formula, case, method, result
AlN, "Ag atom occupying an Al lattice site, defect charge -1, electron spin 1/2, point symmetry close to C_3v", r2SCAN on HSE06 geometries, net spin on all the Ag atoms 0.30 electrons; net spin on all the Al atoms 0.02 electrons; net spin on all the N atoms 0.68 electrons
rutile GeO₂, "Ag atom occupying a Ge lattice site, charge -1, spin 1, approx. D2h", HSE, net spin on all the Ag atoms 0.94 electrons; net spin on all the Ge atoms 0.01 electrons; net spin on all the O atoms 1.04 electrons